## amorphous oxide of In and Ga in the atomic ratio 1:2, Ga atom (bonded to 5 O; to 4 O without the defect; 3.36 Å from the defect) at an O vacancy with one H 3.6 Å away (charge -1; as H on metal; the missing O was bonded to 1 In and 2 Ga; the metals nearest to the vacant site are In at 1.5 Å, Ga at 1.7 Å, In at 2.5 Å, Ga at 3.0 Å and Ga at 3.3 Å)
r2SCAN results
remark: not checked against measurements; a learned potential made the glass; metals trap two of the electrons, and in HSE06 such forms are almost never as stable as charge +1; without the cell's charged background, about 0.2 eV higher per unit of positive charge; with the core hole its sign may differ
initial-state Ga 1s core-level binding energy shift relative to the Ga average in the defect-free film: -0.16 eV
initial-state Ga 1s core-level shift (CLS) from the same atom's binding energy in the pristine structure: -0.30 eV